Calculated properties

Ti2Te3 in C2/m, (010) surface, 7.5 Å film by GGA-PBEsol → computed band-gap energy 0.00 eV
MnSb2 (manganese diantimonide) in Pa-3, (001) surface, 9.7 Å film by GGA-PBEsol → density of states within about 0.2 eV of the Fermi energy 0.740 states/eV per atom, spin polarization around the Fermi energy -40.16 %, largest single-site spin moment (m_max) 2.782 μB
W2Mo8Cr in C2/m, (001) surface, 13.4 Å film by MACE-MPA-0 (machine-learned potential) → γ_surf 3.54 J/m²
MnGa2O4 (manganese gallate) in I-4, neutral point defect Va_O, 35-atom cell, from the pure elements by r2SCAN meta-GGA → ΔEf 4.18 eV